Calculated properties

| Compound | Space group | Method | Remark | Result |
|---|---|---|---|---|
| KCrUO6 | P21/c | r2SCAN+U | - | max. atomic moment 0.80 μB; Js 0.00 T; energetic preference for ferromagnetism over the lowest-lying alternative ordering -2 meV per magnetic atom |
| Cs2BaCaSb2 | P-4m2 | HSE | - | theoretical smallest direct gap 1.85 eV |
| LuScNiSi2 | C2/m | r²SCAN | - | max. atomic moment 0.13 μB; Js 0.09 T; magnitude of the spin polarisation P at the Fermi energy 23 %; energetic preference for ferromagnetism over the lowest-lying alternative ordering 23 meV per magnetic atom |
| OsTeSe | P2_13 | r²SCAN | - | formation energy from the elements -0.2 eV per atom |
| LuVB4 | Cmmm | r²SCAN | metallic, and in good metals electrons carry most of the heat | Debye-averaged speed of sound 5.69 km s⁻¹; longitudinal sound velocity along the fastest direction 8.46 km s⁻¹; min. single-crystal sound speed (all directions) 4.69 km s⁻¹; characteristic acoustic impedance of the polycrystalline material 62.4 MRayl; κ_min (Cahill, 300 K) 1.62 W/(m K) |
| TiRuF8 | P2_1/c | r2SCAN+U | - | density 3.82 g/cm³; energy above the lowest-energy combination of other phases 31 meV/atom |
| SbB3O6 | P1 | GGA-PBE | - | net magnetization 0.0 μB per atom |
| Zr2Fe3Co | R-3m | r²SCAN | - | volume 15 Å³/atom |